{"formula": "Mn₂InGa", "sg": "P4/mmm, No. 123", "case": "keeping the Ti₂InGa lattice", "xc": "LDA", "magnetization M [μ_B/atom]": 1.43}
{"formula": "Ra2YPO6", "sg": "Fm-3m", "xc": "r2SCAN", "Hill shear modulus [GPa]": 90.18, "aggregate Young's modulus Y (VRH) [GPa]": 227.4, "VRH Poisson's ratio": 0.261, "polycrystalline longitudinal elastic wave velocity vl [km s⁻¹]": 5.817, "transverse elastic wave velocity in the polycrystal [km s⁻¹]": 3.309}
{"formula": "TlCuS", "sg": "P4/nmm, No. 129", "xc": "HSE06", "calculated smallest direct gap [eV]": 1.572}
{"formula": "MgLa₂Y", "sg": "P4mm, No. 99", "xc": "HSE06", "average volume per atom [A^3/atom]": 33.6}